First-principles data

According to optB88-vdW//rev-vdW-DF2, the decomposition of adsorbed Al(CH3CH(CH2)CH3)Cl2 to surface-bound Al(CH3CH(CH2)CH3)Cl and one Cl adatom on the Al-terminated (110) surface of Al3Ti (remark: the same calculation in rev-vdW-DF2 missed its lab check; the top lies below the separated reactants or products) has an activation energy from the adsorbed reactant of 0.22 eV and an energy of the activated complex relative to the reactant in the gas phase of -1.72 eV.
According to optB88-vdW//rev-vdW-DF2, the decomposition of adsorbed CH2NH2 to adsorbed CH2NH and adsorbed H on the silicon-terminated (10-11) face of hexagonal MoSi2 (remark: the same calculation in rev-vdW-DF2 missed its lab check; the surface itself rearranges) has an activation energy from the adsorbed reactant of 0.94 eV.
At the optB88-vdW//rev-vdW-DF2 level, Ti(NH2)Br3* dissociation into TiBr3* and NH2* on the N/Ti-terminated TiN(100) surface (remark: the same calculation in rev-vdW-DF2 missed its lab check) shows an activation energy from the adsorbed reactant of 1.70 eV.
At the r2SCAN+rVV10//rev-vdW-DF2 level, the breakup of surface-bound CCCC into adsorbed CCC and a C adatom on the ruthenium/silicon-terminated (110) face of RuSi with the CsCl crystal structure (remark: the same calculation in rev-vdW-DF2 missed its lab check; the surface itself rearranges) shows an activation energy from the adsorbed reactant of 1.58 eV.
According to RPBE//rev-vdW-DF2, the reaction SiHF3* → SiHF2* + F* on Ni-terminated δ-Ni2Si(100) (axes b < a < c) (remark: it probably has a faster way to split) has an activation energy from the adsorbed reactant of 0.86 eV and an energy of the activated complex relative to the reactant in the gas phase of 0.43 eV.
At the rev-vdW-DF2 level, the reaction Ru(C2H5)Cp(CO)2* → Ru(C2H5)(CO)2* + (Cp)* on Ru(0001) precovered with 7.5 NH per nm² (simulation cell of 1.59 nm² in the surface plane) (remark: this method missed its lab check on clean surfaces' barriers) shows an activation energy from the adsorbed reactant of 1.75 eV and an energy of the activated complex relative to the reactant in the gas phase of -0.08 eV.
According to r2SCAN+rVV10//rev-vdW-DF2, the decomposition of surface-bound Mo(CH3C(O)CC(CH3)O)(acac) to adsorbed molybdenum mono(acetylacetonate) and adsorbed CH3C(O)CC(CH3)O on the molybdenum (110) surface (acac: acetylacetonate) (remark: the same calculation in rev-vdW-DF2 missed its lab check; the barrier may be too low, as DFT didn't follow the whole path; the barrier may be far too high, as the path may not begin at the reactant's lowest pose; DFT didn't follow the whole path) has an activation energy from the adsorbed reactant of 1.79 eV.
At the rev-vdW-DF2 level, CHNH* dissociation to CNH* + H* over ε-TaN(10-11) with N termination (remark: this method missed its lab check) shows an activation energy from the adsorbed reactant of 1.56 eV.
According to r2SCAN+rVV10//rev-vdW-DF2, the IrSi(011) surface reaction SiIOC(CH3)(CHC(CH3)(O)) → SiOC(CH3)(CHC(CH3)(O)) + I (all species adsorbed, Si termination, axes b < a < c) (remark: the same calculation in rev-vdW-DF2 missed its lab check) has an activation energy from the adsorbed reactant of 0.93 eV.
According to r2SCAN+rVV10//rev-vdW-DF2, dissociation of adsorbed SiI2OCH(CH3)2 into SiIOCH(CH3)2* and I* on Si-terminated C54 TiSi2(111) (remark: the same calculation in rev-vdW-DF2 missed its lab check) has an activation energy from the adsorbed reactant of 0.16 eV.
According to optB88-vdW//rev-vdW-DF2, the reaction W(N(CH3)2)2* → W(N(CH3)2)* + N(CH3)2* on Si-terminated tetragonal WSi2(112) (remark: the same calculation in rev-vdW-DF2 missed its lab check) has an activation energy from the adsorbed reactant of 0.37 eV.
According to r2SCAN+rVV10//rev-vdW-DF2, Mo(NH2)I2* dissociation to Mo(NH2)I* and I* on the Mo/N termination of β-Mo2N(001) (remark: the same calculation in rev-vdW-DF2 missed its lab check; the program warned about an electronic state) has an activation energy from the adsorbed reactant of 0.20 eV.